First-principles data

Task: estimate the r²SCAN+rVV10 result for a free-standing (0001) film of 6 cation layers cut from wurtzite (P63mc) AlN (2×2 cell, with 4 × (Cl⁻ added on the positive face and H⁺ added on the negative face) per 33 Å² cell) (remark: not checked against measurements; includes the effect of the field from its faces' net charge).
Answer: excess stress per surface in the direction of the 6.20 Å cell edge (positive values tensile) 0.74 N/m, excess in-plane normal force per unit width per face perpendicular to the 6.20 Å cell edge (positive in tension) 0.74 N/m and magnitude of the excess shear stress per face along the 6.20 Å cell edge 0.00 N/m